DFT results

* In (I4/mmm), +1% uniaxial strain along [001]: BLYP (remark: doubtful) strain energy Es 0.119 meV atom⁻¹, uniaxial normal stress (compression negative) 0.063 GPa
* orthorhombic Cd2Zn3S2Se3 (#44), +0.5% isotropic strain within the (001) plane: CHGNet 0.3.0+D3(BJ) (machine-learned potential) strain energy Es 0.162 meV atom⁻¹, average in-plane stress (tensile positive) 0.222 GPa